{"formula": "non-crystalline In-Zn oxide of metal composition In:Zn = 1:5", "case": "O atom (bonded to 1 In and 3 Zn; 2.55 Å from the defect) at an O vacancy (charge +2; the missing O was bonded to 4 Zn; nearest metals Zn at 2.0 Å, Zn at 2.4 Å, Zn at 2.4 Å, Zn at 2.5 Å and Zn at 3.2 Å)", "xc": "LAK on r2SCAN geometries", "remark": "such values missed their lab check; a learned potential made the glass; includes a lasting rearrangement of the glass", "nuclear quadrupole coupling constant C_Q of ¹⁷O [MHz]": -2.54}
{"formula": "gas-phase dissociative electron attachment e⁻ + SiEt → Si⁻ + C2H5", "xc": "PBE0-D3(BJ)//ωB97X-D3(BJ)", "remark": "not checked against measurements", "thermodynamic threshold energy at 0 K [eV]": 1.32}
{"formula": "ALD surface step Si2H6* + Cl* → SiH3SiH2* + HCl* on Rh(111) with 6.0 nm⁻² of preadsorbed Cl", "case": "1.01 nm² cell", "xc": "optB88-vdW//rev-vdW-DF2", "remark": "the same calculation in rev-vdW-DF2 missed its lab check on clean surfaces' barriers; a bond is so stretched that an adsorbate may be little more than its pieces; an adsorbed state may be short-lived; the path may rise further; only an estimate, as no saddle converged", "reverse activation energy relative to the separately adsorbed products [eV]": 2.28}
{"formula": "5-layer stack of BN in Ab Bc Ab Ca Ac stacking", "case": "sites lettered from the bottom, anions in capitals", "xc": "r2SCAN+rVV10", "lattice const. (fixed to the 1L value) [Å]": 2.498}
{"formula": "amorphous 3:1:2 indium-gallium-zinc oxide", "case": "O atom (bonded to 1 In and 3 Zn; 3.68 Å from the defect) at interstitial H (charge -1; as H on metal; nearest metals Zn at 1.7 Å, In at 1.9 Å, In at 2.8 Å, Zn at 3.0 Å and Zn at 3.2 Å)", "xc": "r2SCAN", "remark": "not checked against measurements; a learned potential made the glass; usually not the lowest form at this charge; includes a lasting rearrangement of the glass; without the cell's charged background, about 0.2 eV higher per unit of positive charge; with the core hole its sign may differ", "O 1s XPS binding energy shift (initial-state approximation) referenced to the mean of all O sites in the defect-free film [eV]": -0.66, "defect-induced initial-state shift in the O 1s binding energy of the same atom [eV]": 0.08}
{"formula": "aqueous oxidation of the Si-H bond of Si(OSiH3)3-H (a cluster model of silicon's native oxide) by H2O2 with H3O⁺", "case": "3 further explicit waters, etchant at 1 mol/L, its parts already together, multistep oxidation", "xc": "PBE0-D3(BJ)/SMD//B3LYP-D4", "remark": "this method missed its lab check", "relative Gibbs energy of the pre-reactive complex (25 °C, separated reactants as zero) [kJ/mol]": 27.5, "ΔG(separated reactants → TS1) for Si-O formation with 2 H transfers at 25 °C [kJ/mol]": 84.7, "relative Gibbs energy of the intermediate adduct (25 °C, separated reactants taken as zero) [kJ/mol]": 79.3, "Gibbs energy of the second transition state relative to the separated reactants (H-O forms, Si-H breaks, O-O breaks and 2 H transfers, 25 °C) [kJ/mol]": 108.8, "Gibbs free energy change from the separated reactants to the product complex at 25 °C [kJ/mol]": -440.1}
{"formula": "SiOCH model surface of methylated a-SiO2 (2.8 Si-CH3/nm², 1.4 OH/nm²)", "case": "reaction O-H* + Ru(PhEt)(Et-chd) → O-Ru(PhEt)(Et-chd·H)* (Ru(PhEt)(Et-chd) = (1-ethyl-1,4-cyclohexadiene)(ethylbenzene)ruthenium) at a full inhibitor layer of acetic acid (bound by AcOH + OH* → C2H3O2* + H2O; 0.7 per nm²), 1.45 nm² cell, gas at 10 Pa", "xc": "transition-state theory on optB88-vdW//r2SCAN+rVV10", "remark": "not checked against measurements; one patch of a glass that a learned potential made; the slab may have a lower form; with estimated vibrations", "decadic logarithm of the reverse reaction rate constant, k in s⁻¹, at 250 °C": 5.1}
{"formula": "the gas-phase reaction HfCl3(OiPr) → HfCl3(OH) + propene", "xc": "transition-state theory on CCSD(T)//PBE0-D3(BJ)", "remark": "not checked against measurements", "log10 k_uni (s⁻¹) in the high-pressure limit at 200 °C": -13.4, "log10 k_uni (s⁻¹) in the high-pressure limit at 300 °C": -8.7, "log10 k_uni (s⁻¹) in the high-pressure limit at 400 °C": -5.3}
{"formula": "a Si dangling bond (backed by two Si and one O) near the interface of SiO2 on Si(001) (model 3)", "case": "0.7 Å into the Si from interface 2, total charge 0, reaction: Si• + H2O → Si-OH + H", "xc": "HISS", "remark": "one path at one site in one model; the released atom ends up bonded, not free; an end point may not be fully relaxed; more than one step, with one saddle converged; not checked against measurements", "energy of the transition state with respect to the neutral dangling bond plus free H2O [eV]": 1.14}
{"formula": "H/Si(100)-(2×1) (1 ML, one H per dimer atom)", "case": "N atom (in N2, which has no bond to the surface; bonded to N; one of 2 alike) of reacted N2O (split into N2 (with no bond to the surface) and O (on Si)), coverage 0.85 per nm²", "xc": "PBEsol ΔSCF on r2SCAN+rVV10 geometries", "remark": "other products may be lower; less sure, as electrons probably drifted into a level that the hole pulls down; a charge-transfer final state, so the main line may lie higher", "N 1s binding energy (referenced to the vacuum level of the adsorbate-free surface, calibrated to one measured line) [eV]": 405.86}
{"formula": "one Rh atom on free-standing monolayer 1H-MoS2 with two neighbouring empty S columns", "case": "where it lands, in a periodic sheet of 77 atoms", "xc": "HSE06+rVV10 on r2SCAN+rVV10 geometries", "HOMO energy referenced to vacuum at the atom-bearing face [eV]": -6.01, "energy of the lowest unoccupied state referenced to the atom-side vacuum level [eV]": -4.89}
{"formula": "w-Al0.67Sc0.33N:Gd with Gd at 2.08% of cation sites", "case": "stress-free, one quasi-random Al31Sc16GdN48 cell", "xc": "LDA", "remark": "the same calculation in r2SCAN+rVV10 missed its lab check", "kt2 (electromechanical coupling) [%]": 26.5}
{"formula": "bare Mo(110) surface", "case": "reaction MoCl5 → MoCl4* + Cl* at a full inhibitor layer of ethanol (bound by EtOH → C2H5O* + ½ H2; 5.9 per nm²), 1.54 nm² cell, gas at 10 Pa", "xc": "transition-state theory on optB88-vdW//r2SCAN+rVV10", "remark": "not checked against measurements; an upper limit; its electronic state is in doubt; other bonds change too; the adsorbed precursor is ionized, so this holds only at about one per cell; the inhibitors move aside, over an unknown barrier; with estimated vibrations", "log₁₀ of the net reaction rate per surface site (s⁻¹) at 250 °C, side reactions ignored": 4.1, "log₁₀ of the net reaction rate per surface site (s⁻¹) at 400 °C, side reactions ignored": 4.1, "log₁₀ of the net reaction rate per surface site (s⁻¹) at 550 °C, side reactions ignored": 4.0}
{"formula": "charge-compensated Y/Ge co-doped polar orthorhombic ZrO2 (Pca2_1) with Y on 6.25% and Ge on 3.12% of cation sites and vacancies on 1.56% of O sites", "case": "stress-free, one quasi-random Zr29Y2GeO63 cell, single domain, axis 1 the long one and 3 along the polarization as counted from fluorite", "xc": "HSE06", "remark": "not checked against measurements", "piezoelectric charge constant d31 [pm/V]": -2.3, "piezoelectric charge constant d32 [pm/V]": -2.7, "piezoelectric charge constant d15 [pm/V]": -0.1, "piezoelectric charge constant d24 [pm/V]": 10.5}
{"formula": "adsorbed cyclo[CH(SiCl3)CHCHCHCH] on the Si-terminated IrSi(011) surface (axes b < a < c)", "xc": "rev-vdW-DF2", "adsorption zero-point energy difference, adsorbed minus free state [eV]": 0.03, "Bader charge on the adsorbate (net) [e]": -1.15, "work function change upon adsorption at one adsorbate per 1.57 nm² [eV]": 0.08, "highest-frequency harmonic mode of the adsorbate [cm-1]": 3106}
{"formula": "substitutional Mo impurity at a lattice site 4.6 Å beneath the (111) surface of Pt", "xc": "r2SCAN+rVV10 on rescaled rev-vdW-DF2 geometries", "remark": "the same calculation in rev-vdW-DF2 missed its lab check on pure metals", "E_sub (Mo replacing Pt, solid Mo and Pt as references) [eV]": -1.90}